{"formula": "interstitial oxygen near the interface between amorphous Al2O3 and the underlying amorphous InGaZnO4", "case": "within amorphous Al2O3, 5.0 Å off interface 2, attached to 1 O in charge state q = +2, to 3 Al in charge state q = -2", "xc": "TASK", "remark": "one site in one model; shallow levels aren't counted; its depth differs with its charge", "stable defect charge at E_F − E_V = 0, with E_V that of a-InGaZnO4 [e]": 2, "equilibrium defect charge in the n-type limit, E_F = E_C of amorphous InGaZnO4 [e]": -2}
{"formula": "N on O's site near the interface of amorphous SiO2 on amorphous InGaZnO4", "case": "1.3 Å into the amorphous SiO2 from interface 1", "xc": "r2SCAN meta-GGA", "remark": "one site in one model; shallow levels aren't counted", "stable defect charge at E_F − E_V = 0, with E_V that of a-InGaZnO4 [e]": 0.00, "equilibrium defect charge in the n-type limit, E_F = E_C of amorphous InGaZnO4 [e]": -1}